Computed values

Compound & System & Functional & Remark & Result \\
\hline
otherwise clean Si0.5Ge0.5(001)-2×1, strained to the lattice of Si (−2.0%) & reaction Cl* + H* → HCl(g) (recombinative desorption) at neighbouring atoms of two dimers in one row (Ge-Cl and Ge-H), 2.36 nm² cell & transition-state theory on RPBE//r2SCAN+rVV10 & r2SCAN+rVV10 missed its lab check on barriers; one random arrangement of the alloy; the products lie above the transition state; the saddle may be that of another motion & log10 of the rate coefficient for crossing the barrier, in s⁻¹, at 400 °C 6.0; log10 of the rate coefficient for crossing the barrier, in s⁻¹, at 600 °C 7.9; log10 of the rate coefficient for crossing the barrier, in s⁻¹, at 800 °C 9.1; log10 of the rate coefficient for crossing the barrier, in s⁻¹, at 1000 °C 10.0 \\
otherwise hydrogen-terminated Si(110) surface & reaction Si3H8(g) → SiH(SiH3)2* + H* (dissociative adsorption) at two bonded surface atoms (bare Si and bare Si), 1.25 nm² cell & transition-state theory on HSE06-D3(BJ)//r2SCAN+rVV10 with a CCSD(T) cluster correction & r2SCAN+rVV10 missed its lab check on barriers & log k (base 10, s⁻¹) referenced to the adsorbed state, T = 800 °C 10.6; log k (base 10, s⁻¹) referenced to the adsorbed state, T = 1000 °C 10.9 \\
hydroxylated MgO(111) with 13.1 bridging OH groups nm⁻² & reaction O-Mg(C5H5)* + H2O → O-Mg(OH)* + CpH (co-reactant's ligand exchange; following O-H* + MgCp2 → O-Mg(C5H5)* + CpH; the grafted Mg is bonded to one O and two OH of the surface), 0.91 nm² cell & transition-state theory on HSE06-D3(BJ)//r2SCAN+rVV10 & r2SCAN+rVV10 missed its lab check on barriers; a lower path may exist; the products lie above the transition state & log k (base 10, s⁻¹) referenced to the adsorbed state, T = 300 °C 4.8; log k (base 10, s⁻¹) referenced to the adsorbed state, T = 400 °C 6.1 \\
bare Pt(111) & reaction Cl* + SiMe3* → SiMe3Cl (ligand's removal by a reducing agent's fragment; following SiMe3Cl → SiMe3* + Cl*; the grafted Si is bonded to one Pt of the surface), 1.07 nm² cell & transition-state theory on RPBE//r2SCAN+rVV10 & not checked against measurements; its electronic state is in doubt & log10 of the rate coefficient for crossing the barrier, in s⁻¹, at 100 °C -1.8; log10 of the rate coefficient for crossing the barrier, in s⁻¹, at 200 °C 1.2; log10 of the rate coefficient for crossing the barrier, in s⁻¹, at 300 °C 3.2; log10 of the rate coefficient for crossing the barrier, in s⁻¹, at 400 °C 4.6 \\
hydroxylated α-Al2O3(1-102), with 4.1 terminal OH and 4.1 bridging OH per nm² & reaction O-H* + HfCl4 → O-HfCl3* + HCl (first ligand exchange), 1.22 nm² cell & transition-state theory on r2SCAN+rVV10 & this method missed its lab check on barriers; the products lie above the transition state & log10 of the rate constant in s⁻¹ from an intermediate at 100 °C -7.7; log10 of the rate constant in s⁻¹ from an intermediate at 200 °C -3.1; log10 of the rate constant in s⁻¹ from an intermediate at 300 °C -0.1; log10 of the rate constant in s⁻¹ from an intermediate at 400 °C 2.0 \\
clean Ir(111) & reaction SiH2Cl* → SiH2* + Cl* (further dissociation; following SiH2Cl2 → SiH2Cl* + Cl*; the grafted Si is bonded to two Ir of the surface), 1.02 nm² cell & transition-state theory on rev-vdW-DF2//r2SCAN+rVV10 & not checked against measurements; a ligand had already left the adsorbed group, unlike in the equation; the starting fragment isn't quite the equation's & log10 of the rate coefficient for crossing the barrier, in s⁻¹, at 100 °C 10.1; log10 of the rate coefficient for crossing the barrier, in s⁻¹, at 200 °C 10.6; log10 of the rate coefficient for crossing the barrier, in s⁻¹, at 300 °C 10.9; log10 of the rate coefficient for crossing the barrier, in s⁻¹, at 400 °C 11.2 \\
β-Si₃N₄(0001) terminated with 6.0 NH₂ and 6.0 NH groups per nm² & reaction N-H* + ZnEt2 → N-ZnEt* + C2H6 (first ligand exchange), 1.50 nm² cell & transition-state theory on HSE06-D3(BJ)//r2SCAN+rVV10 & r2SCAN+rVV10 missed its lab check on barriers & log k (base 10, s⁻¹) referenced to the adsorbed state, T = 300 °C 2.2; log k (base 10, s⁻¹) referenced to the adsorbed state, T = 400 °C 3.8 \\
W(110) with 5.3 Cl per nm² on its terrace & etch step *WCl4 + *Cl → WCl5(g) (the W is an adatom, and takes Cl from the terrace), 1.13 nm² cell & transition-state theory on RPBE//r2SCAN+rVV10 & not checked against measurements; a higher saddle may lie on the way; the products lie above the transition state & log10 of the rate coefficient for barrier crossing in s⁻¹ at 25 °C 4.9; log10 of the rate coefficient for barrier crossing in s⁻¹ at 250 °C 8.2; log10 of the rate coefficient for barrier crossing in s⁻¹ at 600 °C 9.9 \\
adsorbate-free GaN(101̄0) with one Al incorporated in the top layer at the closest like site not bonded to the reaction center & reaction NH3(g) → NH2* + H* (dissociative adsorption; NH2 goes to the Ga atom and H to the N atom) at two bonded surface atoms (bare Ga and bare N), 1.32 nm² cell & transition-state theory on ωB97M-V//r2SCAN+rVV10 & r2SCAN+rVV10 missed its lab check on barriers; a higher saddle may lie on the way; the adsorbed state is at another site & log k (base 10, s⁻¹) referenced to the adsorbed state, T = 700 °C 7.4; log k (base 10, s⁻¹) referenced to the adsorbed state, T = 900 °C 8.4; log k (base 10, s⁻¹) referenced to the adsorbed state, T = 1100 °C 9.1 \\
bare Rh(111) & reaction NMe2* → MeN=CH2* + H* (ligand's decomposition on a metal; following HNMe2 → NMe2* + H), 0.99 nm² cell & transition-state theory on rev-vdW-DF2//r2SCAN+rVV10 & its electronic state is in doubt; r2SCAN+rVV10's magnetism here may be an artefact & log10 of the rate coefficient for crossing the barrier, in s⁻¹, at 100 °C 8.1; log10 of the rate coefficient for crossing the barrier, in s⁻¹, at 200 °C 9.1; log10 of the rate coefficient for crossing the barrier, in s⁻¹, at 300 °C 9.8; log10 of the rate coefficient for crossing the barrier, in s⁻¹, at 400 °C 10.3 \\
clean m-ZrO₂(1̄11) & ligand transfer O* + NbF5 → O-NbF4* + F*, which hands F to a top Zr atom (originally bonded to 6 O), 1.33 nm² cell & transition-state theory on HSE06-D3(BJ)//r2SCAN+rVV10 & not checked against measurements; a higher saddle may lie on the way & common logarithm of the elementary-step rate constant in s⁻¹ at 150 °C, referenced to the adsorbed state 7.4; common logarithm of the elementary-step rate constant in s⁻¹ at 250 °C, referenced to the adsorbed state 8.4; common logarithm of the elementary-step rate constant in s⁻¹ at 350 °C, referenced to the adsorbed state 9.0 \\
α-cristobalite SiO2(101) with 4.9 single silanols per nm² & reaction O-WF5* + H2O + H2O → O-WF4(OH)* + HF + H2O (co-reactant's ligand exchange; following O-H* + WF6 → O-WF5* + HF; the grafted W is bonded to one O of the surface), 1.63 nm² cell & transition-state theory on HSE06-D3(BJ)//r2SCAN+rVV10 & r2SCAN+rVV10 missed its lab check on barriers; the products lie above the transition state & log k (base 10, s⁻¹) referenced to the adsorbed state, T = 100 °C -0.7; log k (base 10, s⁻¹) referenced to the adsorbed state, T = 200 °C 1.9; log k (base 10, s⁻¹) referenced to the adsorbed state, T = 300 °C 3.6; log k (base 10, s⁻¹) referenced to the adsorbed state, T = 400 °C 4.8 \\
TiN(111), with a full layer of NH in the places of the next N & reaction N-H* + TiCl4 → N-TiCl3* + HCl (first ligand exchange), 0.93 nm² cell & transition-state theory on RPBE//r2SCAN+rVV10 & r2SCAN+rVV10 missed its lab check on barriers; a higher saddle may lie on the way; a lower path may exist & log k (base 10, s⁻¹) referenced to the adsorbed state, T = 400 °C -1.3 \\
AlN(101̄0) terminated by Al–NH₂ and N–H groups (one per surface Al and N, respectively) & reaction N-AlMeCl* + NH2 → N-AlCl(CH2)* + NH3 (hydrogen abstraction by a radical; following N-H* + AlMe2Cl → N-AlMeCl* + CH4; the grafted Al is bonded to one N and one NH2 of the surface), 0.93 nm² cell & transition-state theory on r2SCAN+rVV10 & not checked against measurements & decadic logarithm of the unimolecular rate constant (s⁻¹) for reaction of the adsorbed complex at 300 °C 10.4; decadic logarithm of the unimolecular rate constant (s⁻¹) for reaction of the adsorbed complex at 400 °C 10.5 \\
(110) RuAl with 1.0 Cl nm⁻² on its terrace & etch step *Al + *Cl → AlCl(g) (the Al is an adatom, and takes Cl from the terrace), 1.00 nm² cell & transition-state theory on rev-vdW-DF2//r2SCAN+rVV10 & not checked against measurements; its electronic state is in doubt; r2SCAN+rVV10's magnetism here may be an artefact; the products lie above the transition state & log10 of the rate coefficient for barrier crossing in s⁻¹ at 25 °C 6.0; log10 of the rate coefficient for barrier crossing in s⁻¹ at 250 °C 9.1; log10 of the rate coefficient for barrier crossing in s⁻¹ at 600 °C 10.7 \\
clean Si(001)-2×1, with one Sb atom just under the site & reaction Si2H6(g) → Si2H5* + H* (dissociative adsorption) at the two atoms of one dimer (bare Si and bare Si), 2.36 nm² cell & transition-state theory on HSE06-D3(BJ)//r2SCAN+rVV10 & r2SCAN+rVV10 missed its lab check on barriers; its electronic state is in doubt & log k (base 10, s⁻¹) referenced to the adsorbed state, T = 800 °C 10.2; log k (base 10, s⁻¹) referenced to the adsorbed state, T = 1000 °C 10.5 \\
clean GaAs(110) surface & reaction Zn (adatom) + Ga (top layer) → Zn (top layer) + Ga (adatom) (an adatom's exchange into the top layer), 1.35 nm² cell & transition-state theory on RPBE//r2SCAN+rVV10 & not checked against measurements & log10 of the rate coefficient for crossing the barrier, in s⁻¹, at 400 °C 4.7; log10 of the rate coefficient for crossing the barrier, in s⁻¹, at 550 °C 6.2; log10 of the rate coefficient for crossing the barrier, in s⁻¹, at 700 °C 7.2 \\
aminated monoclinic HfO₂(001) with bridging NH₂ and OH densities of 3.8 and 3.8 nm⁻² & etch step *Hf + *NH2 + HF(g) + NH3(g) → *Hf-F + NH3(g) + NH3(g) (HF turning NH2 into NH3, with NH3 as the proton's relay), 1.06 nm² cell & transition-state theory on r2SCAN+rVV10 & not checked against measurements; a lower path may exist; the products lie above the transition state; the surface is metastable, as it has a lower form & common logarithm of the elementary-step rate constant in s⁻¹ at 25 °C, referenced to the adsorbed state 10.9; common logarithm of the elementary-step rate constant in s⁻¹ at 250 °C, referenced to the adsorbed state 11.6; common logarithm of the elementary-step rate constant in s⁻¹ at 600 °C, referenced to the adsorbed state 11.9 \\
otherwise bare Si(001)-2×1 surface with a full top layer of Ge atoms & reaction Te (adatom) + Ge (top layer) → Te (top layer) + Ge (adatom) (an adatom's exchange into the top layer), 2.36 nm² cell & transition-state theory on HSE06-D3(BJ)//r2SCAN+rVV10 & not checked against measurements & log10 of the rate coefficient for crossing the barrier, in s⁻¹, at 400 °C 5.9; log10 of the rate coefficient for crossing the barrier, in s⁻¹, at 600 °C 7.5; log10 of the rate coefficient for crossing the barrier, in s⁻¹, at 800 °C 8.5; log10 of the rate coefficient for crossing the barrier, in s⁻¹, at 1000 °C 9.2 \\
otherwise H-covered Ge(001)-2×1 at ε∥ = −3.0% & reaction Cl* + H* → HCl(g) (recombinative desorption) at neighbouring atoms of two dimers in one row (Ge-Cl and Ge-H), 2.41 nm² cell & transition-state theory on HSE06-D3(BJ)//r2SCAN+rVV10 & r2SCAN+rVV10 missed its lab check on barriers; a lower path may exist; the products lie above the transition state; the saddle may be that of another motion & log10 of the rate coefficient for crossing the barrier, in s⁻¹, at 300 °C -3.2; log10 of the rate coefficient for crossing the barrier, in s⁻¹, at 400 °C -0.6; log10 of the rate coefficient for crossing the barrier, in s⁻¹, at 500 °C 1.4 \\
hydroxylated (111) surface of bixbyite-type In₂O₃, bearing 3.4 bridging OH groups per square nanometre & reaction O-H* + O-GaMe2* → (O)2GaMe* + CH4 (later ligand exchange; following O-H* + GaMe3 → O-GaMe2* + CH4; the grafted Ga is bonded to one O and one OH of the surface), 1.78 nm² cell & transition-state theory on ωB97M-V//r2SCAN+rVV10 & r2SCAN+rVV10 missed its lab check on barriers; a lower path may exist; may be largely strain & log10 of the rate coefficient for crossing the barrier, in s⁻¹, at 100 °C -9.4; log10 of the rate coefficient for crossing the barrier, in s⁻¹, at 200 °C -4.7; log10 of the rate coefficient for crossing the barrier, in s⁻¹, at 300 °C -1.7; log10 of the rate coefficient for crossing the barrier, in s⁻¹, at 400 °C 0.5 \\
otherwise H-terminated Si(001)-(2×1) & reaction SiHCl3(g) → SiHCl2* + Cl* (dissociative adsorption; SiHCl2 goes to the Si atom and Cl to the Ga atom) at the two atoms of one dimer (bare Si and bare Ga), 2.36 nm² cell & transition-state theory on r2SCAN+rVV10 & this method missed its lab check on barriers & log k (base 10, s⁻¹) referenced to the adsorbed state, T = 800 °C 9.8; log k (base 10, s⁻¹) referenced to the adsorbed state, T = 1000 °C 10.1 \\
otherwise unpassivated GaN(101̄0) surface & reaction SiH3* + H* → SiH2* + H2(g) (elimination from an adsorbed fragment; the group's H leaves with the other site's H) at two bonded surface atoms (Ga-H and N-SiH3), 1.32 nm² cell & transition-state theory on ωB97M-V//r2SCAN+rVV10 & not checked against measurements; the products lie above the transition state & log10 of the rate coefficient for crossing the barrier, in s⁻¹, at 700 °C 1.9; log10 of the rate coefficient for crossing the barrier, in s⁻¹, at 900 °C 3.9; log10 of the rate coefficient for crossing the barrier, in s⁻¹, at 1100 °C 5.3 \\
clean Si(001)-(2×1) under +3.0% biaxial strain & reaction As (second layer) + Si (top layer) → As (top layer) + Si (second layer) (direct exchange between the top two layers; the two bonded atoms swap places directly, with no adatom or vacancy to help), 2.51 nm² cell & transition-state theory on RPBE//r2SCAN+rVV10 & not checked against measurements; a bare dimer is flat rather than buckled in some state; a higher saddle may lie on the way; a structure isn't fully relaxed; its electronic state is in doubt; on this stretched face a flat dimer may be lower & log10 of the rate coefficient for crossing the barrier, in s⁻¹, at 400 °C 4.4; log10 of the rate coefficient for crossing the barrier, in s⁻¹, at 600 °C 6.4; log10 of the rate coefficient for crossing the barrier, in s⁻¹, at 800 °C 7.6; log10 of the rate coefficient for crossing the barrier, in s⁻¹, at 1000 °C 8.5 \\